Computed values

## Hacac adsorbed on Mo(321), Hacac: acetylacetone (enol)
rev-vdW-DF2 results
shortest C-Mo distance (adsorbate C, surface Mo): 2.31 Å
shortest O-Mo distance (adsorbate O, surface Mo): 2.11 Å
maximum C–C bond distance in the adsorbate: 1.50 Å
maximum C-O bond length within the adsorbate: 1.48 Å